Calculated properties

According to rVV10, rhombohedral C$_{3}$H$_{12}$AlN (R3m, rhombohedral) (at 1 gigapascals) (remark: doubtful: two programs disagree under rVV10) has a hole mass (harmonic mean over directions) of 2.939 m_e.
At the r2SCAN+D3(BJ) level, trigonal LaHBrI (P3m1, trigonal) shows a hole mass (harmonic mean over directions) of 1.977 m_e.